## Mg2ZnWN4 in I-42m, conduction electrons
HSE06 + SOC results
maximum PF/τ at 300 K: 5.5 ×10¹⁰ W/(m K² s)
maximum PF/τ at 600 K: 14 ×10¹⁰ W/(m K² s)
maximum PF/τ at 900 K: 25 ×10¹⁰ W/(m K² s)

## Cu2O in Imma, holes
HSE06 + SOC results
maximum PF/τ at 300 K: 13 ×10¹⁰ W/(m K² s)
maximum PF/τ at 600 K: 41 ×10¹⁰ W/(m K² s)
maximum PF/τ at 900 K: 68 ×10¹⁰ W/(m K² s)

## Al2TeS2 in I41md, electrons
r²SCAN + SOC results
max. power factor/τ (Seebeck magnitude ≥ 100 μV/K, T = 300 K): 20 ×10¹⁰ W/(m K² s)

## orthorhombic Li4SnS4, conduction electrons
HSE06 + SOC results
maximum PF/τ at 300 K: 16 ×10¹⁰ W/(m K² s)
maximum PF/τ at 600 K: 27 ×10¹⁰ W/(m K² s)
maximum PF/τ at 900 K: 33 ×10¹⁰ W/(m K² s)